Calculated properties

NiC2N2SeS in Cm by PBEsol+SOC -> maximum local spin moment 1.258 Bohr magnetons, magnitude of the largest atomic orbital magnetic moment 0.100 Bohr magnetons
iron aluminum silicide (FeAlSi) in I4mm, Fe_Al⁰, supercell size: 27 atoms by DFT (LDA) -> DOS within ~0.4 eV of EF 0.448 states/eV per atom, spin polarisation of the electronic states near the Fermi level -17.50 %, total spin magnetic moment of the cell 8.428 Bohr magnetons, maximum local spin moment 1.571 Bohr magnetons
ordered Cd0.4Zn0.6O in R-3m by DFT (PBEsol) -> DOS within ~0.4 eV of EF 0.206 states/eV per atom
Ir4Al in I4/m, (101) surface, 9.7 Å film by SevenNet-l3i5 (machine-learned potential) -> surface energy per unit area 2.66 J m-2